DFT results

compound  space group  case  method  remark  ²⁷Al quadrupolar coupling constant [MHz]  site spin magnetisation (Voronoi-cell integration) [electrons]
wurtzite AlN  P63mc  B on Al's site next to Zr on Al's site, charge -1, spin 1, about Cs symmetry, nucleus: Al with 4 N at 1.83 to 1.92 Å, 3.45 Å from the atom with the most spin, mean of 2 alike  DD-PBE0 on HSE06 geometries  sensitive to the k-mesh  -6.00  0.015
corundum (Al2O3)  -  lanthanum dopant on an aluminum site next to an oxygen-site vacancy (La_{Al}–V_{O}), charge +1, spin 1/2, about C1 symmetry, nucleus: Al with 5 O at 1.81 to 1.96 Å, with the most spin  DD-PBE0 on HSE06 geometries  -  2.82  0.261